a-InGaZnO4 (cooling rate 270 K/ps), Zn atom (bonded to 5 O; 3.86 Å from the defect) at an O vacancy holding one H (charge +1; as H on metal; the missing O was bonded to 2 In and 2 Zn; nearest metals Zn at 1.8 Å, Zn at 1.8 Å, In at 2.6 Å, In at 2.7 Å and Ga at 2.8 Å) by HSE06 on r2SCAN geometries (remark: such values missed their lab check; a learned potential made the glass) => C_Q (e²qQ/h) of ⁶⁷Zn -18.3 MHz